Crystal, Symmetry, experiment, Theory, Remark, E_form [eV atom⁻¹]
TlHgCuTe3, Cm, -, r2SCAN+SOC, doubtful: it includes the strain energy of another functional's geometry, -0.2
BaPbHgO2Br2, Cm, -, TPSS, doubtful: it includes the strain energy of another functional's geometry, -1.5
AgSrBaSb, F-43m, -, AM05, -, -0.7
Al6CoWMo, P2, -, vdW-DF2, doubtful: it includes the strain energy of another functional's geometry, -0.2
Zn3PbSe3Te, Pmm2, -, PBEsol, -, -0.5
ZnAgSeH, R-3m, -, PBEsol, -, 0.0
Mo2Fe3Ni4, C2/m, -, PBEsol, -, 0.0
Sc5AsSe4, Immm, -, r2SCAN, -, -1.8
InAu2PdCu, P3m1, -, HSE06, -, -0.2
Mo2U, Cmcm, -, OFR2, doubtful: it includes the strain energy of another functional's geometry, 0.3
ZrAl2, I41/amd, ZrAl2 (P63/mmc): formation enthalpy -40.8 kcal/mol (298 K), r2SCAN, -, -0.6
Al2SiSe, R-3m, -, HSE06, -, -0.1